Calculated properties

PBEsol+DMFT predicts that V5Se4 (space group I4/m) has a largest lasting moment of a d shell in the paramagnet of 0.391 μB, a largest instantaneous moment of a d shell of 1.941 μB and a mass enhancement of the quasiparticles of 1.428.
DFT-PBEsol gives YMnFeSi$_{2}$ (space group #22) (chemically ordered, I-4m2) a density of states within about 0.4 eV of the Fermi level of 0.650 states/eV per atom, a spin polarisation near the Fermi level of -28.63 % and a largest spin moment on one atom of 2.110 μB.
PBEsol+SOC gives Cd3PdGa3Sn2 (space group P-62m) (remark: doubtful) a density of states within about 0.2 eV of the Fermi level of 0.386 states/eV per atom.
DFT-r2SCAN gives Sc$_{3}$As$_{2}$Se (space group #164) a density of 4.885 g/cm³, a mean distance to the nearest neighbour of 2.710 Å, a lattice constant a of 3.875 Å, a lattice constant c of 9.506 Å and a mean distance from the Se site to its 6 nearest neighbours of 2.812 Å.